First-principles data

Within PET-OMat-S (machine-learned potential), MgCd2WO6 in R3, rhombohedral is found to have an atomic volume of 12.2 Å^3/atom.

CuSiSO2 in Pmc21, orthorhombic (under an applied pressure of 4 GPa) was studied in AM05+U+SOC, where its electronic density of states near the Fermi level (within about 0.2 eV) equals 0.286 states/eV per atom, its max. atomic spin moment ms equals 0.235 μ_B and its highest atom-resolved orbital moment mL in absolute value equals 0.041 μ_B.

Ga2Al4N5As in Cm, monoclinic was studied in PET-OMat-S (machine-learned potential), where its formation energy from the elements equals -0.83 eV/atom.

Within DFT-PBEsol, InGa3P2As2 in R3m (+1.12% shear strain between [0001] and [1-100]) is found to have an E_strained − E_unstrained of 0.319 meV/atom and a σ_shear of 0.404 GPa.